Simulation summary

DFT (r2SCAN) gives non-crystalline Fe–Zr–B (68 at.% Fe, 17 at.% Zr and 15 at.% B) (remark: a learned potential made the glass) a density ρ of 7.208 g/cm³, a mean coordination number of 12.1, a mean bond length ⟨d⟩ of 2.615 Å and a ΔE_f of -0.00504 eV per atom.
r2SCAN+rVV10 gives Zn-In-Ga-O glass (cation ratio Zn:In:Ga = 43:30:27) (remark: a learned potential made the glass) a density ρ of 6.001 g/cm³, a Young's modulus of 110 GPa, a mean cation coordination number of 4.77, a mean bond length ⟨d⟩ of 2.027 Å and a ΔE_f of -1.76 eV per atom.